Simulation summary

| Compound | System | Method | Remark | Mo 3d5/2 binding energy (referenced to the Fermi level, calibrated to one measured line) [eV] | Mo 3d5/2 CLS relative to the substrate component [eV] | Mo 3d5/2 core-level shift excluding final-state screening, relative to the same line of the substrate [eV] | Relaxation contribution to the Mo 3d5/2 chemical shift with respect to the substrate peak [eV] |
|---|---|---|---|---|---|---|---|
| Mo(110)-(2×1) with 0.5 ML of O in threefold hollow sites | surface Mo atom (bonded to O and 10 Mo, and to Cl of the adsorbate; 1.1 Å below the adsorbate-free surface's top heavy atom; one of 2 alike) beside intact adsorbed AlCl3, θ = 0.89 nm⁻² | r2SCAN ΔSCF on r2SCAN+rVV10 geometries | its lab check passed, but had no case like this; at best metastable, as a reacted form is lower | 227.91 | 0.02 | 0.19 | -0.17 |